Relaxed structures from a DFT study of the reaction O-H* + Ti(NMe2)4 → O-Ti(NMe2)3* + HNMe2 (first ligand exchange) on AlN(10-10), with one OH on each top Al and one H on each top N

They can include metastable forms and reference structures, such as a clean host or a free molecule. Learned potentials proposed many of the starting structures, and made any amorphous part.

A slab (Al48C6H41N51O12Ti), relaxed in r2SCAN+rVV10 with the first 66 atoms held:
159
Lattice="10.556 0 0 -4.6852 8.7729 0 0 0 32.5" pbc="T T F"
H 3.759 1.331 6
H 6.495 2.793 6.001
H -1.322 4.256 6
H 1.415 5.717 6.001
H 4.154 7.18 6
H -3.665 8.642 6.001
O 1.744 0.235 6.521
O 4.482 1.697 6.521
O 7.219 3.159 6.521
O -0.599 4.622 6.521
O 2.139 6.083 6.521
O 4.877 7.546 6.521
H 8.129 1.276 7.295
H 0.311 2.738 7.295
H 3.049 4.2 7.295
H 5.787 5.662 7.295
H -2.032 7.125 7.295
H 0.706 8.587 7.295
Al 1.382 0.71 8.15
N 8.305 0.917 8.241
Al 4.12 2.172 8.15
N 0.487 2.38 8.241
Al 6.857 3.634 8.15
N 3.225 3.842 8.241
Al -0.961 5.096 8.15
N 5.963 5.304 8.241
Al 1.777 6.558 8.15
N -1.856 6.766 8.241
Al 4.515 8.021 8.15
N 0.882 8.228 8.241
Al 6.636 0.75 9.088
N 3.014 0.944 9.072
Al -1.182 2.212 9.088
N 5.751 2.406 9.072
Al 1.556 3.675 9.088
N 8.489 3.868 9.072
Al 4.293 5.137 9.088
N 0.671 5.33 9.072
Al -3.525 6.599 9.088
N 3.409 6.792 9.072
Al -0.787 8.061 9.088
N -4.409 8.254 9.072
Al 0 -0.001 10.861
N 6.924 0.212 10.868
Al 2.738 1.462 10.861
N -0.894 1.675 10.868
Al 5.475 2.924 10.861
N 1.844 3.137 10.868
Al -2.343 4.386 10.861
N 4.582 4.599 10.868
Al 0.395 5.848 10.861
N -3.237 6.061 10.868
Al 3.133 7.31 10.861
N -0.499 7.523 10.868
Al 5.278 0.001 11.768
N 1.645 0.212 11.762
Al 8.015 1.463 11.768
N 4.383 1.675 11.762
Al 0.197 2.925 11.768
N 7.121 3.137 11.762
Al 2.935 4.387 11.768
N -0.697 4.599 11.762
Al 5.673 5.849 11.768
N 2.041 6.061 11.762
Al -2.145 7.311 11.768
N 4.778 7.523 11.762
Al 1.369 0.73 13.555
N 8.294 0.943 13.551
Al 4.103 2.192 13.552
N 0.477 2.405 13.555
Al 6.843 3.656 13.551
N 3.21 3.867 13.558
Al -0.973 5.12 13.552
N 5.949 5.33 13.559
Al 1.764 6.579 13.553
N -1.865 6.796 13.561
Al 4.501 8.041 13.552
N 0.868 8.252 13.557
Al 6.646 0.732 14.445
Al -1.169 2.192 14.449
N 5.749 2.406 14.448
N -2.065 3.867 14.447
N 3.015 0.942 14.46
Al 1.565 3.655 14.459
Al 4.303 5.115 14.461
N 0.671 5.331 14.458
Al -3.514 6.582 14.455
N 3.412 6.789 14.451
Al -0.772 8.042 14.471
N 6.145 8.254 14.457
Al 10.541 0.014 16.241
N 6.935 0.215 16.217
Al 2.731 1.48 16.241
N -0.893 1.674 16.234
Al 5.458 2.939 16.23
N 1.838 3.133 16.247
Al -2.356 4.411 16.224
Al 0.386 5.873 16.239
N -3.235 6.066 16.238
Al 3.127 7.331 16.231
N 4.571 4.592 16.252
N -0.491 7.531 16.27
N 1.657 0.19 17.087
Al 8.015 1.448 17.123
N 4.401 1.644 17.093
N 7.131 3.113 17.06
N -0.687 4.576 17.078
N 2.056 6.039 17.079
N 4.792 7.491 17.094
Al 0.199 2.902 17.157
Al 2.932 4.364 17.171
Al 5.685 5.818 17.164
Al -2.14 7.291 17.169
Al 0.639 8.754 17.194
H 1.454 0.523 18.036
H 4.214 1.997 18.039
H 6.935 3.451 18.01
H -0.89 4.906 18.029
H 1.89 6.407 18.025
H 4.581 7.777 18.06
O 8.293 0.985 18.783
O 0.328 2.328 18.797
O 3.031 3.763 18.795
O 5.936 5.222 18.772
O -2.022 6.699 18.797
O 1.097 8.316 18.788
H 9.082 1.414 19.149
H 6.673 5.623 19.25
H 1.032 2.722 19.327
H 3.62 4.195 19.42
H -1.434 7.101 19.441
H 5.822 7.462 20.229
H 0.328 6.386 20.262
Ti 2.15 8.735 20.269
H 5.359 3.22 20.359
H 7.845 3.442 20.441
H 9.915 0.33 20.497
N 3.73 7.599 20.563
H 4.623 1.671 20.844
H 4.398 5.619 20.8
H 2.637 5.816 20.839
C 5.085 8.063 20.788
N 6.715 1.736 21.002
C 5.421 2.382 21.07
C 3.58 6.275 21.137
C 7.793 2.666 21.225
H 8.758 2.157 21.257
C 0.225 6.694 21.306
H -0.849 6.82 21.531
N 0.966 7.902 21.56
H 0.569 5.854 21.932
H 5.363 7.987 21.852
H 5.227 2.793 22.074
H 7.671 3.19 22.184
H 3.61 6.289 22.239
C 0.866 8.278 22.953
H 6.08 0.441 23.132
H -0.186 8.407 23.256
H 1.293 7.509 23.614

A slab (Al48C6H41N51O12Ti), relaxed in r2SCAN+rVV10 with the first 66 atoms held:
159
Lattice="10.556 0 0 -4.6852 8.7729 0 0 0 32.5" pbc="T T F"
H 3.759 1.331 6
H 6.495 2.793 6.001
H -1.322 4.256 6
H 1.415 5.717 6.001
H 4.154 7.18 6
H -3.665 8.642 6.001
O 1.744 0.235 6.521
O 4.482 1.697 6.521
O 7.219 3.159 6.521
O -0.599 4.622 6.521
O 2.139 6.083 6.521
O 4.877 7.546 6.521
H 8.129 1.276 7.295
H 0.311 2.738 7.295
H 3.049 4.2 7.295
H 5.787 5.662 7.295
H -2.032 7.125 7.295
H 0.706 8.587 7.295
Al 1.382 0.71 8.15
N 8.305 0.917 8.241
Al 4.12 2.172 8.15
N 0.487 2.38 8.241
Al 6.857 3.634 8.15
N 3.225 3.842 8.241
Al -0.961 5.096 8.15
N 5.963 5.304 8.241
Al 1.777 6.558 8.15
N -1.856 6.766 8.241
Al 4.515 8.021 8.15
N 0.882 8.228 8.241
Al 6.636 0.75 9.088
N 3.014 0.944 9.072
Al -1.182 2.212 9.088
N 5.751 2.406 9.072
Al 1.556 3.675 9.088
N 8.489 3.868 9.072
Al 4.293 5.137 9.088
N 0.671 5.33 9.072
Al -3.525 6.599 9.088
N 3.409 6.792 9.072
Al -0.787 8.061 9.088
N -4.409 8.254 9.072
Al 0 -0.001 10.861
N 6.924 0.212 10.868
Al 2.738 1.462 10.861
N -0.894 1.675 10.868
Al 5.475 2.924 10.861
N 1.844 3.137 10.868
Al -2.343 4.386 10.861
N 4.582 4.599 10.868
Al 0.395 5.848 10.861
N -3.237 6.061 10.868
Al 3.133 7.31 10.861
N -0.499 7.523 10.868
Al 5.278 0.001 11.768
N 1.645 0.212 11.762
Al 8.015 1.463 11.768
N 4.383 1.675 11.762
Al 0.197 2.925 11.768
N 7.121 3.137 11.762
Al 2.935 4.387 11.768
N -0.697 4.599 11.762
Al 5.673 5.849 11.768
N 2.041 6.061 11.762
Al -2.145 7.311 11.768
N 4.778 7.523 11.762
N 0.871 8.254 13.55
Al 1.366 0.73 13.554
N 8.297 0.944 13.554
Al 4.104 2.195 13.552
N 0.473 2.404 13.559
Al 6.845 3.657 13.554
N 3.208 3.866 13.556
Al -0.974 5.117 13.553
N 5.955 5.333 13.562
Al 1.762 6.579 13.551
N -1.87 6.791 13.557
Al 4.504 8.041 13.554
Al 6.649 0.732 14.444
Al 4.303 5.117 14.449
N 3.409 6.791 14.45
Al -0.777 8.046 14.445
N 3.011 0.947 14.456
Al 9.384 2.192 14.459
N 5.752 2.404 14.45
Al 1.564 3.651 14.462
N -2.065 3.87 14.459
N 0.673 5.326 14.452
Al -3.507 6.579 14.476
N -4.406 8.251 14.461
Al -0.008 0.013 16.243
N 6.928 0.214 16.223
Al 2.722 1.477 16.241
N 9.659 1.669 16.245
Al 5.464 2.946 16.231
Al -2.351 4.409 16.244
N 4.573 4.594 16.226
Al 0.382 5.873 16.229
Al 3.121 7.328 16.23
N -0.489 7.531 16.215
N 1.833 3.131 16.261
N -3.223 6.069 16.279
N 1.659 0.184 17.096
N 4.394 1.652 17.083
N 7.137 3.108 17.078
N -0.68 4.58 17.09
N 2.049 6.037 17.082
N 4.79 7.489 17.081
Al 0.601 8.757 17.12
Al 8.02 1.438 17.152
Al 0.19 2.9 17.175
Al 2.945 4.374 17.153
Al 5.681 5.815 17.169
Al -2.097 7.301 17.205
H 1.477 0.525 18.048
H 6.94 3.47 18.02
H -0.857 4.944 18.035
H 1.847 6.361 18.037
H 4.595 7.821 18.032
H 4.225 1.944 18.053
O 8.153 0.828 18.781
O 0.247 2.271 18.794
O 3.315 3.908 18.785
O 5.941 5.233 18.772
O -1.564 6.936 18.795
O 0.973 8.268 18.757
H 1.813 8.65 19.067
H 5.175 4.813 19.184
H 8.857 1.213 19.315
H 0.728 2.677 19.517
H 2.787 4.161 19.544
Ti -0.543 7.464 20.235
H 4.895 2.44 20.251
H 7.284 5.993 20.438
H 3.079 6.145 20.363
H 6.036 1.132 20.605
N 3.997 0.579 20.744
H 2.508 2.066 20.723
N 0.975 6.276 20.713
H 2.479 7.766 20.718
C 5.065 1.546 20.876
H 1.46 4.217 20.896
C 2.333 6.71 20.954
H 1.936 0.433 21.128
H -0.258 4.621 21.093
C 2.763 1.132 21.255
C 0.754 4.976 21.294
C -3 6.145 21.479
N -1.725 6.806 21.591
H 5.146 1.905 21.915
H 7.569 5.164 21.983
H 2.616 6.58 22.011
H 6.758 6.731 21.967
H 2.834 1.393 22.323
H 0.912 4.964 22.385
C -1.346 7.018 22.969
H -0.37 7.508 23.036
H -1.288 6.068 23.521
H -2.077 7.652 23.493

A slab (Al48C6H41N51O12Ti), relaxed in r2SCAN+rVV10 with the first 66 atoms held:
159
Lattice="10.556 0 0 -4.6852 8.7729 0 0 0 32.5" pbc="T T F"
H 3.759 1.331 6
H 6.495 2.793 6.001
H -1.322 4.256 6
H 1.415 5.717 6.001
H 4.154 7.18 6
H -3.665 8.642 6.001
O 1.744 0.235 6.521
O 4.482 1.697 6.521
O 7.219 3.159 6.521
O -0.599 4.622 6.521
O 2.139 6.083 6.521
O 4.877 7.546 6.521
H 8.129 1.276 7.295
H 0.311 2.738 7.295
H 3.048 4.2 7.295
H 5.787 5.662 7.295
H -2.032 7.125 7.295
H 0.706 8.587 7.295
Al 1.382 0.71 8.15
N 8.305 0.917 8.241
Al 4.12 2.172 8.15
N 0.487 2.38 8.241
Al 6.857 3.634 8.15
N 3.225 3.842 8.241
Al -0.961 5.096 8.15
N 5.963 5.304 8.241
Al 1.777 6.558 8.15
N -1.856 6.766 8.241
Al 4.515 8.02 8.15
N 0.882 8.228 8.241
Al 6.636 0.75 9.088
N 3.014 0.944 9.072
Al -1.182 2.212 9.088
N 5.751 2.406 9.072
Al 1.556 3.675 9.088
N 8.489 3.868 9.072
Al 4.293 5.137 9.088
N 0.671 5.33 9.072
Al -3.525 6.599 9.088
N 3.409 6.792 9.072
Al -0.787 8.061 9.088
N -4.409 8.254 9.072
N 6.924 0.212 10.868
Al 2.738 1.462 10.861
N -0.894 1.675 10.868
Al 5.475 2.924 10.861
N 1.844 3.137 10.868
Al -2.343 4.386 10.861
N 4.582 4.599 10.868
Al 0.395 5.848 10.861
N -3.237 6.061 10.868
Al 3.133 7.31 10.861
N -0.499 7.523 10.868
Al -4.685 8.772 10.861
Al 5.278 0 11.768
N 1.645 0.212 11.762
Al 8.015 1.463 11.768
N 4.383 1.674 11.762
Al 0.197 2.925 11.768
N 7.121 3.137 11.762
Al 2.935 4.387 11.768
N -0.697 4.599 11.762
Al 5.673 5.849 11.768
N 2.041 6.061 11.762
Al -2.145 7.311 11.768
N 4.778 7.523 11.762
Al 4.502 8.043 13.55
Al 1.37 0.73 13.553
N 8.296 0.945 13.554
Al 4.106 2.192 13.551
N 0.475 2.406 13.557
Al 6.844 3.657 13.553
N 3.21 3.866 13.554
Al -0.976 5.12 13.553
N 5.952 5.33 13.556
Al 1.763 6.579 13.553
N -1.868 6.794 13.563
N 0.868 8.252 13.56
N 5.752 2.404 14.448
N 3.411 6.791 14.446
Al 6.649 0.732 14.451
N 3.017 0.942 14.454
Al -1.171 2.195 14.456
Al 1.565 3.656 14.457
N -2.065 3.87 14.457
Al 4.303 5.115 14.451
N 0.669 5.331 14.456
Al 7.041 6.579 14.463
Al -0.775 8.04 14.471
N 6.146 8.253 14.451
Al 10.541 0.02 16.228
N 6.937 0.218 16.23
Al 2.731 1.486 16.231
N -0.894 1.679 16.243
Al 5.462 2.939 16.228
N 1.841 3.138 16.244
Al -2.356 4.411 16.238
N 4.575 4.591 16.23
Al 0.385 5.87 16.238
Al 3.126 7.33 16.225
N 7.314 6.062 16.255
N -0.501 7.523 16.27
N 1.651 0.203 17.065
N 4.402 1.64 17.087
N 7.133 3.112 17.076
N -0.684 4.577 17.095
N 2.057 6.037 17.07
N 4.796 7.492 17.082
Al 8.026 1.446 17.156
Al 0.21 2.898 17.166
Al 2.943 4.368 17.16
Al 5.674 5.808 17.174
Al -2.151 7.304 17.185
Al 0.627 8.745 17.177
H 1.465 0.543 18.015
H 4.203 1.991 18.031
H 6.919 3.458 18.02
H 1.866 6.398 18.014
H 4.589 7.845 18.023
H -0.853 4.909 18.05
O 8.254 0.91 18.797
O 0.405 2.33 18.802
O 3.119 3.818 18.799
O 5.764 5.126 18.764
O 1.029 8.22 18.779
O -2.017 6.908 18.851
H 3.9 4.187 19.235
H 1.809 8.638 19.17
H 8.979 1.318 19.284
H 1.135 2.717 19.3
H 6.177 5.598 19.514
H 5.82 8.315 20.022
H 4.299 0.436 20.123
H -1.606 4.433 20.168
H 4.579 7.053 20.199
H 3.259 1.867 20.362
H 0.127 4.561 20.543
Ti -2.284 7.105 20.645
C 5.417 7.558 20.704
C 3.666 0.963 20.841
C -0.886 4.631 20.97
N 6.452 6.619 21.101
N 2.611 0.096 21.327
H 5.139 5.05 21.63
N -1.125 5.923 21.575
H 4.998 8.093 21.568
H 4.312 1.296 21.668
H -0.992 3.816 21.702
H 1.26 1.627 21.874
C 5.965 5.643 22.053
C 1.775 0.754 22.305
H 6.767 4.961 22.336
H 0.832 6.148 22.329
H 1.022 0.071 22.698
C -0.216 6.199 22.663
H 5.585 6.125 22.965
H -0.4 7.195 23.065
H 2.378 1.118 23.15
H -0.336 5.468 23.476

A slab (Al48C6H41N51O12Ti), relaxed in r2SCAN+rVV10 with the first 66 atoms held:
159
Lattice="10.556 0 0 -4.6852 8.7729 0 0 0 32.5" pbc="T T F"
H 3.759 1.331 6
H 6.495 2.793 6.001
H -1.322 4.256 6
H 1.415 5.717 6.001
H 4.154 7.18 6
H -3.665 8.642 6.001
O 1.744 0.235 6.521
O 4.482 1.697 6.521
O 7.219 3.159 6.521
O -0.599 4.622 6.521
O 2.139 6.083 6.521
O 4.877 7.546 6.521
H 8.129 1.276 7.295
H 0.311 2.738 7.295
H 3.048 4.2 7.295
H 5.787 5.662 7.295
H -2.032 7.125 7.295
H 0.706 8.587 7.295
Al 1.382 0.71 8.15
N 8.305 0.917 8.241
Al 4.12 2.172 8.15
N 0.487 2.38 8.241
Al 6.857 3.634 8.15
N 3.225 3.842 8.241
Al -0.961 5.096 8.15
N 5.963 5.304 8.241
Al 1.777 6.558 8.15
N -1.856 6.766 8.241
Al 4.515 8.02 8.15
N 0.882 8.228 8.241
Al 6.636 0.75 9.088
N 3.014 0.944 9.072
Al -1.182 2.212 9.088
N 5.751 2.406 9.072
Al 1.556 3.675 9.088
N 8.489 3.868 9.072
Al 4.293 5.137 9.088
N 0.671 5.33 9.072
Al -3.525 6.599 9.088
N 3.409 6.792 9.072
Al -0.787 8.061 9.088
N -4.409 8.254 9.072
N 6.924 0.212 10.868
Al 2.738 1.462 10.861
N -0.894 1.675 10.868
Al 5.475 2.924 10.861
N 1.844 3.137 10.868
Al -2.343 4.386 10.861
N 4.582 4.599 10.868
Al 0.395 5.848 10.861
N -3.237 6.061 10.868
Al 3.133 7.31 10.861
N -0.499 7.523 10.868
Al -4.685 8.772 10.861
Al 5.278 0 11.768
N 1.645 0.212 11.762
Al 8.015 1.463 11.768
N 4.383 1.674 11.762
Al 0.197 2.925 11.768
N 7.121 3.137 11.762
Al 2.935 4.387 11.768
N -0.697 4.599 11.762
Al 5.673 5.849 11.768
N 2.041 6.061 11.762
Al -2.145 7.311 11.768
N 4.778 7.523 11.762
Al 4.5 8.042 13.549
Al 1.369 0.732 13.551
N 8.291 0.943 13.552
Al 4.106 2.195 13.551
N 0.476 2.407 13.56
Al 6.844 3.656 13.552
N 3.209 3.867 13.561
Al -0.973 5.119 13.555
N 5.951 5.329 13.555
Al 1.763 6.577 13.554
N -1.866 6.793 13.56
N 0.871 8.252 13.554
Al 9.38 2.195 14.45
N 3.41 6.791 14.45
N 6.147 8.25 14.446
Al 6.646 0.729 14.454
N 3.016 0.945 14.45
N 5.753 2.404 14.451
Al 1.566 3.654 14.472
N -2.067 3.871 14.455
Al 4.306 5.118 14.457
N 0.672 5.328 14.462
Al 7.042 6.577 14.457
Al -0.771 8.044 14.458
Al 10.538 0.023 16.219
N 6.923 0.208 16.237
Al 2.729 1.487 16.228
N 9.647 1.672 16.227
Al 5.461 2.945 16.23
Al -2.352 4.405 16.238
N 4.587 4.603 16.238
Al 0.387 5.867 16.245
N -3.235 6.062 16.25
Al 3.124 7.328 16.228
N -0.487 7.528 16.246
N 1.838 3.138 16.273
N 1.653 0.195 17.057
N 4.394 1.649 17.081
N 7.131 3.111 17.081
N -0.683 4.57 17.099
N 2.058 6.038 17.088
Al -2.132 7.308 17.141
N 4.796 7.497 17.078
Al 8.023 1.439 17.155
Al 0.196 2.882 17.18
Al 2.957 4.365 17.187
Al 5.685 5.823 17.177
Al 0.614 8.759 17.181
H 1.463 0.567 17.996
H 4.192 2.023 18.018
H 6.939 3.451 18.031
H 1.889 6.392 18.036
H 4.598 7.862 18.017
H -0.868 4.899 18.053
O 8.354 0.945 18.794
O 0.386 2.261 18.787
O 3.279 3.852 18.805
O 5.83 5.217 18.799
O -1.858 6.891 18.785
O 1.072 8.347 18.805
H 7.591 0.528 19.221
H -0.402 1.834 19.153
H 4.073 4.258 19.182
H 6.297 5.671 19.516
H 0.415 8.257 19.521
H -4.36 8.165 19.572
H 2.615 0.84 20.134
H 0.621 4.205 20.075
H 0.771 5.977 20.185
H 4.224 1.523 20.401
Ti -1.773 6.799 20.577
H 4.95 7.433 20.596
C 5.951 7.889 20.599
C 0.452 5.074 20.721
C 3.447 0.881 20.844
H -1.333 3.122 21.047
N -0.94 5.191 21.134
N -3.605 6.986 21.129
N -0.724 8.327 21.147
H 0.017 0.047 21.183
H 1.118 4.972 21.591
H 5.9 0.182 21.704
H 3.08 1.393 21.744
C -1.46 3.978 21.724
H 8.03 4.079 21.939
C 0.367 8.373 22.098
H 0.724 7.368 22.324
C 6.702 6.65 22.52
H 5.815 6.01 22.626
H -0.944 3.737 22.664
H -3.007 6.103 22.947
H 4.744 0.074 23.041
H -4.012 7.549 23.132
